| compound | space group | case | theory | remark | volume per atom [Å^3/atom] |
|---|---|---|---|---|---|
| Ga2Ca | P6/mmm | - | r²SCAN | doubtful: it relaxed to a cell whose proportions differ from the given one's by over 8% | 22.8 |
| ordered Hf0.25Zr0.75Se2 | P-43m | at 1 GPa | LDA | - | 22.5 |